Ag2AuSn in P4/mmm, neutral Au vacancy, 32-atom cell
functional: r2SCAN
mean outward shift of the defect site's first shell of neighbours: -0.033 Å
largest shift of a host atom: 0.036 Å

Ti3Al in P6_3/mmc, hexagonal
functional: HISS
calculated gap between filled and empty levels: 0.000 eV

CeCo2Ge2 in I4/mmm
functional: HSE06
largest spin moment on one atom: 0.923 μB

Zr3PtPd2Al3 in P-62m, hexagonal, (10-10) surface, film thickness 11.9 Å
functional: r2SCAN
mean distance to the nearest neighbour: 2.636 Å
distance between the film's outermost nuclei: 10.39 Å
shortest distance between two atoms: 2.559 Å

B-V2O5 in C2/c, Hf substituting for V, 12.5% Hf
functional: r2SCAN
lattice constant a: 12.17 Å
lattice constant b: 4.675 Å
lattice constant c: 5.414 Å
mean distance from the doped site to its 3 nearest neighbours: 2.010 Å
change in volume per atom: 4.916 %

Co4PdAl5 in P4/mmm, tetragonal, (110) surface, film thickness 7.9 Å
functional: PBEsol
surface energy: 2.29 J/m²

Hf2ZrNi4Si4 in C2/m, neutral Ni vacancy, 33-atom cell
functional: r2SCAN
density of states within about 0.4 eV of the Fermi level: 0.366 states/eV per atom

La3Pd3Ag3Al5Ga in Cm, close pair
functional: HSE06
remark: doubtful: it includes the strain energy of another functional's geometry
interaction energy of the pair (negative for attraction): 0.024 eV